titanium gallium carbide (Ti5Ga2C3) [R-3m] by LDA (remark: doubtful: it includes the strain energy of another functional's geometry) -> formation energy per atom -0.91 eV/atom
zinc-blende InSb [F-43m], +1.6% biaxial strain in the (110) plane by PBEsol -> strain energy 3.661 meV atom⁻¹, ⟨σ∥⟩ (tension positive) 1.302 GPa
ilmenite-type CuO3V [R-3], +4.5% uniaxial strain along [0001] by r2SCAN -> a 4.888 Å, unit-cell parameter c 14.70 Å, ρ 5.325 g cm⁻³, mean nearest-neighbor separation 1.831 Å, shortest center-to-vertex distance in the O coordination polyhedron 1.775 Å, longest O bond length in the first coordination shell 2.278 Å
AsBiCaO6 [P312] by PBEsol -> V/N 13.2 Å3/atom